Simulation summary

We ran DFT (r2SCAN) on a Si atom occupying a Ge lattice site (5-fold site) in lanthanum palladium germanide (La$_3$Pd$_4$Ge$_4$) (No. 12) (1 in 12) and found that its substitution energy is -0.21 eV.

When a Cr atom occupying a Mo lattice site in zirconium tungsten molybdenum sulfide (ZrWMo$_2$S$_8$) (No. 187) (1 in 6) is calculated with rVV10, the density of states N(E) averaged over approximately E$_F$ ± 0.4 eV is 0.165 states/eV per atom.

When the (110) face of vanadium niobium tantalum carbide (V$_2$NbTa$_2$C$_5$) (No. 139) (8.7 Å film) is calculated with r2SCAN+SOC, the γ$_{surf}$ is 1.40 J/m².

We ran DFT (PBEsol) on NbAu2Ag (P4/mmm) and found that its V/N is 17.0 Å^3/atom.

When the (001) AgNO$_3$ surface (No. 18) (5.1 Å film) is calculated with hybrid DFT (HSE06), the valence band maximum below the vacuum level is 7.97 eV.

When a Sb atom occupying a Hf lattice site in CdI2-type HfTe$_2$ (1 in 9) is calculated with N12 (remark: doubtful), the density of states N(E) averaged over approximately E$_F$ ± 0.4 eV is 0.278 states/eV per atom.

We ran MACE-MPA-0 (machine-learned potential) on a neutral Cu vacancy defect (site 2 of 2) in intermetallic BaNiCu$_2$ (No. 160) (32-atom cell, from the pure elements) and found that its E$_{form}$ is 0.90 eV.

When the (0001) intermetallic AuAl surface (No. 193) (7.1 Å film) is calculated with hybrid DFT (HSE06), the E$_{vac}$ − E$_F$ is 4.62 eV.

We ran HISS on the (11$\bar{2}$0) face of indium manganese vanadium fluoride (InMnVF$_6$) (No. 149) (11.0 Å film) and found that its largest local spin magnetic moment μ$_{spin}$ is 4.463 μB.

When Fe substituting for Co in SrLaCoH6 (F-43m) (1 in 8) is calculated with vdW-DF2, the density of states N(E) averaged over approximately E$_F$ ± 0.4 eV is 0.296 states/eV per atom, the spin polarisation near the Fermi level is 11.78 %, the net μ$_{spin}$ per cell is 8.191 μB and the largest local spin magnetic moment μ$_{spin}$ is 0.808 μB.

We ran DFT (r2SCAN) on the (100) intermetallic ScZrIn surface (No. 107) (8.2 Å film) and found that its γ$_{surf}$ is 1.60 J/m².

We ran DFT (r2SCAN) on a Fe atom occupying a Mn lattice site in cadmium manganese mercury telluride (Cd$_2$MnHgTe$_4$) (No. 25) (1 in 4) and found that its net μ$_{spin}$ per cell is 1 μB and its largest local spin magnetic moment μ$_{spin}$ is 4.497 μB.

We ran SOGGA on the (001) intermetallic Co$_3$PtNi$_2$ surface (No. 141) (10.5 Å film) and found that its net magnetization is 1.20 μ_B/atom.

We ran DFT (r2SCAN) on a neutral Al vacancy in Ni3CuAl4 (Im-3m) (32-atom cell) and found that its average outward relaxation of the first-neighbor shell around the defect is -0.017 Å and its largest host-atom relaxation distance is 0.156 Å.

We ran vdW-DF-C09 on a Pb atom occupying an In lattice site (site 1 of 3) in indium aluminum antimonide (In$_5$Al$_2$Sb$_7$) (No. 1) (1 in 10) and found that its calculated HOMO-LUMO energy gap ΔE$_{HL}$ is 0.000 eV.

When a Bi atom occupying a Te lattice site in magnesium telluride (MgTe) (No. 166) (1 in 14) is calculated with SevenNet-l3i5+D3(BJ) (machine-learned potential), the substitution energy is 1.77 eV.